Computed values

- cubic CuAu3(100)/tetragonal ZnAl2Te4(100) interface: r2SCAN+rVV10 with HSE06 band edges (remark: this method failed a lab check: a barrier's change between two metals on one substrate) electron barrier 1.30 eV, hole barrier 0.897 eV
- Fm-3m Co2MnGe(111) on P63/mmc Sc2O2S(0001): r2SCAN+rVV10 shortest distance across 1.91 Å, interface dipole 0.471 eV
- trigonal TiSe2(0001) deposited on orthorhombic FeAs2(001): r2SCAN+rVV10 shortest distance across 2.37 Å, interface dipole 0.885 eV
- monoclinic SrNb2O6(011) deposited on orthorhombic Cu2CdSiS4(010): r2SCAN+rVV10 work of separation 0.545 J/m², shortest distance across 1.99 Å, interface dipole -1.17 eV
- cubic Rh(100)/orthorhombic SrHfO3(010) interface: r2SCAN+rVV10 with HSE06 band edges (remark: this method failed a lab check: a barrier's change between two metals on one substrate) electron barrier 2.79 eV, hole barrier 2.96 eV
- cubic Cu(111)/rhombohedral Te4O9(0001) interface: r2SCAN+rVV10 with HSE06 band edges (remark: this method failed a lab check: a barrier's change between two metals on one substrate) electron barrier 0.416 eV, hole barrier 3.20 eV
- orthorhombic Ni2Si(001) deposited on tetragonal SrTiN2(001): r2SCAN+rVV10 (remark: this method failed a lab check: work of separation) work of separation 2.12 J/m²
- cubic PbSe(110) deposited on cubic ScPdSb(110): r2SCAN+rVV10 work of separation 1.72 J/m², shortest distance across 2.64 Å, interface dipole -0.268 eV
- cubic SrF2(110) deposited on hexagonal MgMoN2(10-12): r2SCAN+rVV10 work of separation 0.798 J/m², shortest distance across 2.06 Å, interface dipole -2.02 eV
- cubic TaC(100) deposited on tetragonal Ga2AsP(100) [zincblende (110)], lattice match 3: r2SCAN+rVV10 (remark: this method failed a lab check: work of separation) work of separation 0.910 J/m²
- cubic YZn(111) deposited on trigonal SnS2(0001): r2SCAN+rVV10 (remark: this method failed a lab check: work of separation) work of separation 4.27 J/m²
- cubic TbTe(100)/cubic InAs(100) interface: r2SCAN+rVV10 with HSE06 band edges (remark: this method failed a lab check: a barrier's change between two metals on one substrate; 4f levels left out) electron barrier -0.714 eV, hole barrier 1.00 eV
- I4/mmm WSi2(001) on Fm-3m Cu(100): r2SCAN+rVV10 work of separation 3.39 J/m², shortest distance across 2.22 Å, contact potential -0.0565 eV
- orthorhombic Cu3Sn(001) deposited on tetragonal RuO2(101): r2SCAN+rVV10 work of separation 1.52 J/m², shortest distance across 2.03 Å, contact potential -0.766 eV
- AgZr on amorphous ZrO2: r2SCAN with HSE06 band edges (remark: a learned potential made the glass; doubtful) hole barrier 4.19 eV
- orthorhombic RbO(011) deposited on cubic ZnSe(110): r2SCAN+rVV10 work of separation 0.205 J/m², shortest distance across 3.42 Å, interface dipole -1.77 eV